Within r²SCAN, BaB₂O₄ in No. 60 is found to have a magnetic moment of 0.0 μB per atom.
Within HSE06, Nb₃Sb₂Se₅ in No. 217 is found to have a magnetic moment of 0.0 μB per atom.
Na₂TiS₃ in No. 44 was studied in r2SCAN+rVV10, where its magnetic moment equals 0.0 μB per atom.
Within vdW-DF-cx, LuSI in No. 166 is found to have a magnetic moment of 0.0 μB per atom.
BeNH in No. 129 was studied in rev-vdW-DF2, where its magnetic moment equals 0.0 μB per atom.
GaGeSbO₆ in No. 102 was studied in HSE06, where its magnetic moment equals 0.0 μB per atom.
LaB2C6 in Pmmm was studied in r²SCAN, where its magnetic moment equals 0.0 μB per atom.
LiHg₂Tl in No. 225 was studied in r²SCAN, where its magnetic moment equals 0.0 μB per atom.